First-principles data

crystal & space group & case & theory & result \\
\hline
cubic Ca-Pt compound Ca$_{4}$Pt & Pm$\bar{3}$m & - & MACE-MPA-0 (machine-learned potential) & highest zone-center phonon frequency of the computed cell 230.6 1/cm \\
monoclinic cadmium vanadium oxide Cd$_{2}$VO$_{4}$ & C2/m & - & r2SCAN meta-GGA & highest zone-center phonon frequency of the computed cell 706.0 1/cm; largest atomic spin magnetic moment 0.871 Bohr magnetons \\
NbVMoO8 & Cm & - & MACE-MPA-0 (machine-learned potential) & highest zone-center phonon frequency of the computed cell 950.1 1/cm \\
rhombohedral cesium potassium bromide CsKBr$_{2}$ & R$\bar{3}$m & - & DFT (PBEsol) & highest zone-center phonon frequency of the computed cell 116.0 1/cm \\
triclinic Ru$_{3}$As$_{7}$P$_{5}$ & P1 & - & HSE06 hybrid DFT & highest zone-center phonon frequency of the computed cell 445.3 1/cm; mixing enthalpy with respect to P$\bar{1}$ RuP$_{4}$ and P$\bar{1}$ RuAs$_{4}$ 33.57 meV atom⁻¹ \\
zinc blende PbTe & F$\bar{4}$3m & - & DFT (PBEsol) & highest zone-center phonon frequency of the computed cell 105.2 1/cm \\
monoclinic rubidium sodium indium chloride Rb$_{2}$NaInCl$_{4}$ & P2/m & - & HSE06 hybrid DFT & highest zone-center phonon frequency of the computed cell 161.5 1/cm \\
trigonal GaB$_{7}$N$_{8}$ & P3m1 & - & DFT (PBEsol) & highest zone-center phonon frequency of the computed cell 1097 1/cm; mixing enthalpy with respect to P63mc GaN and P63mc BN 176.6 meV atom⁻¹ \\
tetragonal potassium sodium zirconium chloride KNaZrCl$_{6}$ & I$\bar{4}$ & - & DFT (PBEsol) & highest zone-center phonon frequency of the computed cell 322.7 1/cm \\
monoclinic manganese mercury chloride MnHgCl$_{2}$ & C2/m & (010)-plane biaxial strain: +1.6% & r2SCAN meta-GGA & highest zone-center phonon frequency of the computed cell 261.6 1/cm; largest atomic spin magnetic moment 4.559 Bohr magnetons \\
monoclinic ZnInGaSnN$_{4}$ & Pm & - & vdW-DF2 & highest zone-center phonon frequency of the computed cell 590.9 1/cm; mixing enthalpy with respect to Pmm2 ZnGa$_{2}$SnN$_{4}$ and Pmm2 ZnIn$_{2}$SnN$_{4}$ 6.435 meV atom⁻¹ \\
monoclinic calcium tin lead telluride Ca$_{4}$SnPbTe$_{6}$ & C2/m & - & HSE06 hybrid DFT & highest zone-center phonon frequency of the computed cell 191.9 1/cm; mixing enthalpy with respect to Immm Ca$_{2}$SnTe$_{3}$ and Immm Ca$_{2}$PbTe$_{3}$ 0.148 meV atom⁻¹ \\
hexagonal Gd-Co-Pt compound GdCo$_{3}$Pt$_{2}$ & P6/mmm & - & MACE-MPA-0 (machine-learned potential) & highest zone-center phonon frequency of the computed cell 239.5 1/cm \\
orthorhombic tantalum oxide Ta$_{2}$O$_{5}$ & Pmmn & [001] axis strained uniaxially by +1% & DFT (PBEsol) & highest zone-center phonon frequency of the computed cell 989.5 1/cm; energy relative to the unstrained structure 1.384 meV atom⁻¹; stress along the uniaxial loading direction (positive for tension) 3.101 GPa \\
orthorhombic Zr-Pd-Al compound ZrPdAl & Imma & - & SevenNet-l3i5 (machine-learned potential) & highest zone-center phonon frequency of the computed cell 441.7 1/cm \\
cubic indium bismuth antimonide In$_{4}$BiSb$_{3}$ & P$\bar{4}$3m & - & HSE06 hybrid DFT & highest zone-center phonon frequency of the computed cell 172.1 1/cm; mixing enthalpy with respect to F$\bar{4}$3m InSb and F$\bar{4}$3m InBi 4.185 meV atom⁻¹ \\